DFT results

bare TiN(100), reaction RuCp2 → C10H9Ru* + H* (by C-H scission, with the H going to the surface's N; RuCp2 = bis(cyclopentadienyl)ruthenium) at a full inhibitor layer of butylphosphonic acid (bound by BuPO3H2 → PC4H10O3* + ½ H2; 5.6 per nm²), 1.78 nm² cell, gas at 10 Pa by transition-state theory on optB88-vdW//r2SCAN+rVV10 (remark: not checked against measurements; a surface atom is drawn up, over an unknown barrier; from a constrained structure, not a true saddle; its electronic state is in doubt; the final products' energy is unknown; with estimated vibrations) => log10 of the net rate per site in s⁻¹ at 150 °C, ignoring competing reactions -167.3, log10 of the net rate per site in s⁻¹ at 250 °C, ignoring competing reactions -135.3, log10 of the net rate per site in s⁻¹ at 350 °C, ignoring competing reactions -113.5
Ir₄Si₅ (P2₁/m, #11), r2SCAN-relaxed structure, b < a < c by LAK => ρλ product (constant mean free path, from the direction-averaged conductivity) 29.1 ×10⁻¹⁶ Ω m²
amorphous In-Ga oxide (In:Ga = 2:1), Ga atom (bonded to 4 O; to 5 O without the defect; 2.23 Å from the defect) at an O vacancy (charge +2; the missing O was bonded to 2 In and 2 Ga; nearest metals Ga at 2.2 Å, In at 2.6 Å, In at 2.7 Å, Ga at 2.7 Å and Ga at 3.4 Å) by DFT-r2SCAN (remark: not checked against measurements; a learned potential made the glass; without the cell's charged background, about 0.2 eV higher per unit of positive charge; with the core hole its sign may differ) => initial-state Ga 1s core-level shift (CLS) from the mean Ga binding energy in the defect-free film 0.04 eV, defect-induced initial-state shift in the Ga 1s binding energy of the same atom 0.39 eV
adsorbate-free m-HfO₂(-111), etch step CCl4(g) → CCl3 (near the surface, with no covalent bond to it) + Cl (on 1 Hf), where the CCl3 is held as a cation (CCl4 breaking its C-Cl bond), lateral cell area of 1.31 nm² by HSE06-D3(BJ)//r2SCAN+rVV10 (remark: not checked against measurements; the saddle may be that of another motion) => intrinsic barrier from the adsorbed state 1.22 eV, energy of the transition state relative to the isolated reactants 0.35 eV, reverse barrier 0.10 eV, overall activation energy, taken as the largest climb from any state to a later one 1.22 eV